Calculated properties

Q: What does r2SCAN+rVV10 give for Cl18EuNb6 in R-3?
A: The formation energy per atom is -1.77 eV atom⁻¹.